| Crystal | Symmetry | Functional | Result |
|---|---|---|---|
| Ag4SeSO8 | F222 | DFT (r2SCAN) | mean bond length at the Se site for 4-fold coordination 1.664 Å |
| MgCd4HgSe4S2 | Cm, No. 8 | DFT (r2SCAN) | mean bond length at the Se site for 4-fold coordination 2.635 Å; mean bond length at the S site for 4-fold coordination 2.564 Å |
| Mn2SeSO8 | Amm2, No. 38 | DFT (r2SCAN) | mean bond length at the Se site for 4-fold coordination 1.655 Å |
| ordered BeTe0.5Se0.5 | Cm, No. 8 | DFT-LDA | mean bond length at the Se site for 4-fold coordination 2.231 Å; mean bond length at the Te site for 4-fold coordination 2.394 Å |
| Li2SeO4 | P2_1/c, No. 14 | DFT (r2SCAN) | mean bond length at the Se site for 4-fold coordination 1.643 Å |
| Cd4Se2STe | Amm2 | DFT (PBE) | mean bond length at the Se site for 4-fold coordination 2.697 Å |
| Li8Se3SO16 | P1 | DFT (r2SCAN) | mean bond length at the Se site for 4-fold coordination 1.643 Å |
| Ge2Sb2SeS4 | Cm, No. 8 | DFT-LDA | mean bond length at the Se site for 4-fold coordination 2.719 Å; mean bond length at the S site for 4-fold coordination 2.676 Å |
| Be2Zn6S6TeSe | Pm, No. 6 | DFT (PBEsol) | mean bond length at the Se site for 4-fold coordination 2.349 Å; mean bond length at the Te site for 4-fold coordination 2.475 Å |
| MgCd2ZnTe2Se2 | P1 | DFT (PBEsol) | mean bond length at the Se site for 4-fold coordination 2.582 Å |
| NaH3SeO5 | Cc | DFT (r2SCAN) | mean bond length at the Se site for 4-fold coordination 1.655 Å |
| CdHg5Se6 | Pm | DFT (PBE) | mean bond length at the Se site for 4-fold coordination 2.706 Å |
| CdZn3SeSTe2 | Cm, No. 8 | DFT (PBE) | mean bond length at the Se site for 4-fold coordination 2.568 Å; mean bond length at the S site for 4-fold coordination 2.470 Å |
| Ge2Sb2Se5 | Cm, No. 8 | DFT-LDA | mean bond length at the Se site for 4-fold coordination 2.779 Å |
| Ti4C2TeSe3 | Amm2, No. 38 | rev-vdW-DF2 | mean bond length at the Se site for 4-fold coordination 2.642 Å |